DFT results

- the gas-phase dissociation SiF2(NHMe) → SiF2 + NHMe: CCSD(T)//ωB97X-D3(BJ) (remark: not checked against measurements) bond dissociation energy at 0 K 2.27 eV